DFT results

## La₂C₂Cl (C2/c)
DFT (r2SCAN) results
shear modulus: 28.1 GPa
Young's modulus: 72.3 GPa
Poisson ratio: 0.29
density: 5.31 g/cm³
hydrostatic bulk modulus: 56.4 GPa
universal anisotropy index: 1.1

## Pd₁₂In₃Sb (P4/mmm)
DFT (r2SCAN) results
permittivity at 633 nm (ε1): -7.3
permittivity at 633 nm (ε2): 26

## NiZnGe (I4/mmm)
DFT (r2SCAN) results
quadrupole coupling size (Zn): 32.9 MHz
highest NQR line (Zn): 9.06 MHz
field gradient Vzz (Ge): -5.88 ×10²¹ V/m²
field gradient's asymmetry (Ge): 0.00
quadrupole coupling size (Ge): 27.9 MHz
highest NQR line (Ge): 4.64 MHz

## Mg6In2N (P4/mmm)
DFT (r2SCAN) results
shear modulus: 35.6 GPa
Young's modulus: 88.7 GPa
Poisson ratio: 0.24
density: 3.78 g/cm³
hydrostatic bulk modulus: 57.8 GPa
universal anisotropy index: 0.76